First-principles data

compound, symmetry, system, method, minimum C-Ta distance [Å], distance from C to the nearest ideal Ta lattice site [Å]
Ta, "P42/mnm, tetragonal", "C_i, most stable site, C next to 7 Ta", r2SCAN meta-GGA, 2.03, 1.66